Calculated properties

crystal	symmetry	case	theory	result
W₄TiCN₄	P3m1	-	DFT-r2SCAN	electronic DOS in a window of about ±0.2 eV centered on the Fermi energy 0.504 states/eV per atom
Sn₃Zn₅Se₇Te	Pm	-	DFT (LDA)	mean atomic volume 25.9 Å3/atom
Zr2STe3	P-3m1	on the lattice of Mo2STe3	rev-vdW-DF2	average distance from each atom to its closest neighbor 2.761 Å; average distance from the Zr site to its 6 nearest neighbors 2.798 Å
La₂ScAlO₆	I4/m	+1.6% (001) biaxial strain	DFT-PBEsol	unit-cell parameter a 5.582 Å; length of lattice vector c 7.776 Å; density ρ 6.110 g/cm^3; average distance from each atom to its closest neighbor 2.035 Å; d_min(Al–first shell) 1.861 Å; longest Al bond length in the first coordination shell 1.950 Å
Nb₆BiSb	Pm3̄	-	DFT-PBE	theoretical band-gap energy 0.00 eV
SiGe	P6₃/mmc	-	revTPSS	mean atomic volume 17.6 Å3/atom
Hg₅Se₂Te₃	I4̄m2	-	DFT (LDA)	elastic modulus C44 19.90 GPa; Hill-averaged Poisson ratio 0.372; longitudinal sound speed in the polycrystalline material 2.909 km/s; polycrystalline transverse sound velocity 1.313 km/s; Debye temperature Θ_D from the average sound velocity 139.5 K
RhO₂	-	sheet	DFT-PBEsol	average distance from each atom to its closest neighbor 1.987 Å; out-of-plane distance between the outermost atoms 1.842 Å; unit-cell parameter a 3.050 Å; average distance from the Rh site to its 6 nearest neighbors 1.987 Å